DFT results

Crystal; Case; Functional; Remark; Bulk modulus (Voigt–Reuss–Hill average) [GPa]; Isotropic aggregate shear modulus, (G_V + G_R)/2 [GPa]
polar orthorhombic (Pca21) ZrO2 with Al on 12.5% of the cation sites and compensating vacancies on 3.12% of the O sites, with the dopants filling adjacent cation planes in turn, normal to the polar phase's c axis; stress-free, Zr28Al4O62 cell; r2SCAN; "not checked against measurements; the polar phase is strongly distorted; uncertain, as one strain is very soft"; 172; 67
polar orthorhombic (Pca21) Hf0.5Zr0.5O2 with Al on 6.25% of the cation sites and H on 3.12% of the anion sites; stress-free, one quasi-random Hf15Zr15Al2O62H2 cell; PBEsol; not checked against measurements; 204; 97